Computed values

Ba8IrSr6 in R-3 by r²SCAN → C15 3.0 GPa